Calculated properties

* freestanding HfO₂ membrane with (101) faces and 4 cation layers, derived from the polar oIII polymorph (Pca2_1), polar axis ∥ c, adsorbate-free: r2SCAN+rVV10 (remark: not checked against measurements; it may have no barrier to the lower form; only metastable) difference in vacuum energy level, positively poled face minus negatively poled face -1.14 eV
* theta-Al₂O₃ in C2/m, F at the O position (F_O), O sublattice position coordinated by 3 Al atoms, mean separation 1.79 Å, total spin magnetization 1 μB (charge state 0), 0 μB (charge state -1), metastable state of the -1 defect: DFT (r2SCAN) (remark: one charge is never the lowest (negative U); such values missed their lab check) spectral width of the emission at T = 0 K (h⁺ capture, initial q = -1) 0.73 eV
* SiO₂ in a low-density amorphous state, reaction Si-O + HCl → Si-Cl + H-O of one molecule with one Si-O bond, for one 1.62 Å Si–O bond chosen for its low-energy transition state, attacked Si coordinated by 4 O, leaving O by 2 Si, Si–O–Si angle 123°: transition-state theory on r2SCAN+rVV10 (remark: not checked against measurements; the glass is a bond-switching model; the attacked bond doesn't fully break; no tunnelling or back reaction) log10(A/s⁻¹) at 25 °C (ZPE term included in A) 12.2, log₁₀ of the elementary-step rate constant in s⁻¹ once the molecule has reached the bond, at 400 °C 4.6, decadic logarithm of the rate in s⁻¹, normalised per bond, with the dissolved molecules in equilibrium with 1 bar of gas at 400 °C 0.8, log10(A/s⁻¹) at 400 °C (ZPE term included in A) 11.7, log₁₀ of the elementary-step rate constant in s⁻¹ once the molecule has reached the bond, at 900 °C 7.5, decadic logarithm of the rate in s⁻¹, normalised per bond, with the dissolved molecules in equilibrium with 1 bar of gas at 900 °C 2.9
* cluster of 4 Nb atoms on Si(111) with each top Si atom bonded to one CH₃, most favorable adsorption geometry found, cluster unreacted with the surface: rev-vdW-DF2 (remark: the same calculation in r2SCAN+rVV10 missed its lab check; rests on an intact structure that is metastable against reacting with the surface) formation energy per atom with respect to bulk metal 3.31 eV, reaction energy for dissociation into adsorbed fragments of 2 and 2 atoms 5.04 eV
* gaseous Zr(NHtBu)(OMe)3, name: (tert-butylamido)trimethoxozirconium: ωB97M-V//ωB97X-D3(BJ) (remark: the ion is at best metastable) Zr 4d weight in the excess-electron MO of the relaxed anion 44 %, Zr 5s weight in the excess-electron MO of the relaxed anion 30 %, weight of the relaxed anion's excess-electron orbital outside the span of the occupied free-atom shells 16 %, RMS radius of the excess-electron orbital in the relaxed anion 2.4 Å
* monoclinic ZrO₂, La–Nb defect pair (La_Zr–Nb_Zr), charge -1, spin 1/2, about C1 symmetry, nucleus: O with 1 Zr at 2.02 Å, 1 Nb at 2.03 Å and 1 La at 2.41 Å, 2.03 Å from the atom with the most spin: hybrid DFT (HSE06) isotropic ¹⁷O hyperfine constant A_iso 3.75 MHz, A_dip(¹⁷O) (A∥ = A_iso + 2A_dip) -4.17 MHz, quadrupolar coupling constant χ of oxygen-17 -2.00 MHz, electric field gradient asymmetry parameter 0.85, N↑ − N↓ in the atom's Voronoi cell 0.036 electrons, p-orbital spin population in the atom's PAW sphere 0.006 electrons
* amorphous In-Ga mixed oxide with a molar In-to-Ga ratio of 1:1, Ga atom (neighbours O at 1.82, 1.84 and 1.88 Å; H at 1.56 Å; nearest metal Ga at 2.98 Å; 1.56 Å from the defect) at an O vacancy holding one H (charge -1; as H on metal; the missing O was bonded to 2 In and 1 Ga; nearest metals Ga at 1.9 Å, In at 2.3 Å, In at 2.5 Å, In at 3.6 Å and Ga at 3.7 Å): HSE06 on r2SCAN geometries (remark: such values missed their lab check; a learned potential made the glass; it may ionize in a larger cell; metals trap two of the electrons, and in HSE06 such forms are almost never as stable as charge +1) C_Q(⁷¹Ga) -22.2 MHz, quadrupolar asymmetry parameter ηQ 0.69
* amorphous In-Ga mixed oxide with a molar In-to-Ga ratio of 3:1, O atom (bonded to 4 In; to 3 In and 1 Ga without the defect; 3.28 Å from the defect) at interstitial H (charge -1; as H on metal; nearest metals In at 1.7 Å, In at 2.1 Å, In at 2.9 Å, Ga at 3.0 Å and In at 3.6 Å): LAK on r2SCAN geometries (remark: such values missed their lab check; a learned potential made the glass; usually not the lowest form at this charge; includes a lasting rearrangement of the glass) oxygen-17 quadrupolar coupling C_Q -2.33 MHz
* diamond (C), B–N defect pair (B_C–N_C), charge -1, spin 1/2, about Cs symmetry, nucleus: C with 4 C at 1.48 to 1.55 Å, 1.48 Å from the atom with the most spin: hybrid DFT (HSE06) A_iso(¹³C) -21.4 MHz, axial component b of the carbon-13 hyperfine tensor (A∥ = a + 2b) 0.85 MHz, N↑ − N↓ in the atom's Voronoi cell -0.003 electrons, local s-channel spin population (PAW-sphere projection) -0.003 electrons, p-orbital spin population in the atom's PAW sphere -0.016 electrons
* TiSi in Pnma, Rh migration by the vacancy mechanism, on Si's site, paired with a vacancy of Si, axes b < c < a: DFT (r2SCAN) (remark: this method missed its lab check; an upper bound) Ea for diffusion at constant cv 1.93 eV
* bare β-Si3N4(10-10), N atom (in C6H17HfN3; bonded to 2 C and Hf; one of 2 alike) of reacted Hf(NMe2)4 (split into C6H17HfN3 (on N and Si), H (on N) and C2H6N (on Si)), coverage 0.76 per nm²: r2SCAN ΔSCF on r2SCAN+rVV10 geometries (remark: its lab check passed, but had no case like this; other products may be lower) N 1s BE (vs. E_vac of the adsorbate-free surface, one-point calibration to experiment) 403.92 eV, EB(N 1s) − EB(substrate N 1s) 0.40 eV, initial-state contribution to the N 1s core-level shift relative to the substrate peak 0.43 eV, ΔBE_final(N 1s) vs. substrate peak -0.03 eV
* amorphous Ga₂O₃, O atom (bonded to 3 Ga; 3.53 Å from the defect) (the higher in coupling of 2 such) at interstitial H (charge -1; as a hydroxyl; nearest metals Ga at 2.4 Å, Ga at 2.4 Å, Ga at 2.5 Å, Ga at 3.0 Å and Ga at 3.2 Å): LAK on r2SCAN geometries (remark: such values missed their lab check; a learned potential made the glass; metals trap two of the electrons) oxygen-17 quadrupolar coupling C_Q 5.20 MHz
* zinc-blende BN, migration of the Fe_B–Vac_B pair, path: the lowest for long-range travel, charge -3: hybrid DFT (HSE06) (remark: not checked against measurements) minimum eigenvalue of ΔPij = Pij(saddle) − ⟨Pij(ground state)⟩, averaged over orientations, P being the elastic dipole tensor (positive for expansion) -8.0 eV, intermediate principal value of the saddle-point elastic dipole tensor relative to the orientation-averaged ground state (positive = expansive) -3.3 eV, maximum eigenvalue of the elastic dipole difference P_saddle − ⟨Pgs⟩, with ⟨ ⟩ the average over orientations (positive = expansive) 23.9 eV
* clean anatase TiO₂(101), surface Ti atom (bonded to 6 O, and to O of the adsorbate; 1.4 Å below the adsorbate-free surface's top heavy atom) beside adsorbed atomic O, adsorbate coverage of 0.86 per nm²: PBEsol ΔSCF on r2SCAN+rVV10 geometries (remark: its calibration, in a metal, may not carry over; less sure for a transition metal in a compound) Ti 2p3/2 BE (vs. E_vac of the adsorbate-free surface, one-point calibration to experiment) 463.19 eV
* outward diffusion of F at the Mo(100) surface, 1.3 F atoms/nm², from its most stable site 2.15 to 4.3 Å deep to that up to 2.15 Å deep: RPBE on rescaled rev-vdW-DF2 geometries (remark: not checked against measurements) overall energy barrier without zero-point correction 0.29 eV
* amorphous HfO₂/amorphous In₃GaZn₂O₈ heterostructure, In atom (bonded to 6 O at 2.16 to 2.36 Å; 1.7 Å from the defect's centre; 1.0 Å into the amorphous In3GaZn2O8 from the interface) at an O vacancy with added 2 H (charge +4; at the interface) in a stack: hybrid DFT (HSE06) (remark: one small model of the interface; includes a wider rearrangement of the stack; the passivant doesn't stay bonded at the defect) In IAO charge (ground state) 1.18 e
* the reaction N2H4* → 2 NH2* on Ir(111) precovered with 2.9 PF3 per nm², 1.03 nm² cell: RPBE//rev-vdW-DF2 (remark: not checked against measurements) energy change of the surface reaction, each species adsorbed on its own -0.91 eV
* amorphous Ga-Zn mixed oxide with a molar Ga-to-Zn ratio of 2:1, O atom (neighbours Ga at 1.84 Å (which has 3 O), Zn at 1.86 Å (3 O), Zn at 1.93 Å (4 O); 2.34 Å from the defect) at an O vacancy (charge 0; the missing O was bonded to 2 Ga and 1 Zn; nearest metals Ga at 1.5 Å, Ga at 1.6 Å, Zn at 2.4 Å, Zn at 3.1 Å and Ga at 3.2 Å): r2SCAN ΔSCF (remark: not checked against measurements; a learned potential made the glass) O 1s core-level shift (CLS) from the mean O binding energy in the pristine film -0.52 eV
* short-circuited TiN(111)/Pca2_1-Hf₀.₅Zr₀.₅O₂(001)/TiN(111) heterostructure with each electrode terminated by its Ti plane, 8 cation planes thick, ordered alloy, rock-salt TiN strained to fit the film, abrupt single-domain model, polarization counted from cubic fluorite, with Hf in place of all the outermost cations at its top interface, polarized away from the top interface: LDA on r2SCAN+rVV10 geometries (remark: not checked against measurements; the film became distorted at an interface) electric field across the film thickness (negative when opposing the polarisation) -2.1 MV/cm
* antiparallel bilayer of WGe2N4 sliding from AbBcBbA BaAcAaB to AbBcBbA CbBaBbC stacking, sites labeled bottom to top, uppercase for anions and lowercase for cations: rev-vdW-DF2 (remark: not checked against measurements) cell parameter a (kept at the isolated-layer value) 3.012 Å, peak interlayer shear stress (out of AbBcBbA BaAcAaB stacking) 1085 MPa
* reaction Ru(acac)2(CO)2(g) + AlCl3(g) + 7/2 H2(g) → RuAl(s) + CH3CCC(CH3)O(g) + CH3CHO(g) + CH3CCH(g) + 2 CO(g) + 3 HCl(g) + 2 H2O(g), acac: acetylacetonate: ωB97M-V with measured sublimation enthalpies and rev-vdW-DF2's formation energy of the solid (remark: this method missed its lab check) reaction enthalpy at 298 K 6.24 eV
* a-GeS₂, one CO2 molecule, most stable location in one simulation box, center-to-nearest-atom distance in undisturbed glass: 2.67 Å, shortest contact: O···Ge 2.52 Å: PBE0-D3(BJ) on r2SCAN+rVV10 geometries (remark: not checked against measurements; a learned potential made the glass) solution energy (relative to the free gas, negative if bound) -0.41 eV
* thermal atomic layer deposition of PtSi from sequential Pt(CH₂CHCH₂)₂ and SiH₂Cl₂ pulses on the silicon-terminated PtSi(011) surface (lattice parameters b < a < c), doses: 10 Pa for 2 s then 100 Pa for 10 s, with 5 s purges: a mean-field microkinetic model on optB88-vdW//rev-vdW-DF2 (worse than guessing on published processes) (remark: this model missed its lab check; growth from the precursor alone may be false; the model has no sink for the precursor's carbon, so any that stays limits growth; saturation is unsure, as dense layers rebuild the surface; no growth of PtSi; that may be false, as this functional puts deposition too far uphill) net GPC (Pt, 200 °C) 0.00 atoms/nm², net GPC (Si, 200 °C) 0.00 atoms/nm²
* reaction HCOOH* → HCO* + OH* on Ru(101̄5) precovered with 1.8 (Cp) per nm², 1.69 nm² of surface per periodic cell: rev-vdW-DF2 (remark: this method missed its lab check on clean surfaces' barriers; any barrier to entering the layer is left out) Ea,app (from the gas-phase reactant) -0.76 eV